First-principles data

Compound & Space group & Functional & Mean distance from O to its 5 nearest neighbours [Å] & Mean distance from Se to its 5 nearest neighbours [Å] \\
\hline
monoclinic Ac$_{4}$N$_{2}$SeO$_{2}$ & No. 12 & DFT (PBEsol) & 2.792 & 3.093 \\